Simulation summary

According to r2SCANh, TiHf5Ba2Ra4O18 [C2/m] has a calculated direct band gap of 4.04 eV, a ρ_calc of 9.20 g/cm^3 and an E_hull (compound itself excluded from the hull) of 11 meV per atom. According to r2SCAN+U, NiWO9P2 [Pnma] has a ρ_calc of 4.32 g/cm^3 and an E_hull (compound itself excluded from the hull) of 59 meV per atom. According to r²SCAN, Cu9Al3Si [P-43m] has an ω_p,mid/ω_p,max (principal values) of 1, an integrated solar absorptance A_sol of an optically flat surface of 32 %, a visible light transmittance of a film 10 nm thick of 20 %, a −ε′/ε″ (633 nm) of 0.41, a R at 633 nm of 65 % and a polarization-dependent reflectance difference (633 nm) of 0 points. According to r²SCAN, WSr3O6 [P21/c] has an elastic shear modulus of 54 GPa and a tensile modulus of 137 GPa. Experimentally, SiC (6H, P63mc) has a thermal conductivity of 273 W/(m K) (single crystal, along c, 300 K, semi-insulating). According to r²SCAN, wurtzite SiC (temperature: 300) has a κ_L,c(300 K) from DFT (r2SCAN) + phonon BTE of 428.86 W/m-K. At the r2SCAN+rVV10 level, Sn5PoTe4 [I4/m] shows an elastic shear modulus of 32 GPa and a tensile modulus of 77 GPa. According to r2SCAN, for the best-conducting or the mean polarisation, Al33Ga2Au10N35 [P3m1] has an energy of the lowest-lying plasmon mode for the most conducting or the mean polarization of 1.60 eV. According to r²SCAN, K2TaSbO6 [P4/mmm] has a heat of formation of -2.3 eV atom⁻¹. At the HSE06 level, ZrAlO2N [P63/mmc] shows an average volume per atom of 11 Å³/atom. At the r2SCAN+rVV10 level, CoZn2Sn [P42/mnm] shows an elastic shear modulus of 52 GPa and a tensile modulus of 134 GPa. As measured, TiCl2 (P-3m1) has a formation enthalpy of -504 kJ/mol, or -1.74 eV/atom (298 K). According to optB86b-vdW, TiCl2 [P63/mmc] has a heat of formation of -1.8 eV atom⁻¹. At the r2SCAN+rVV10 level, AgKTe [P63/mmc] shows an average volume per atom of 31 Å³/atom.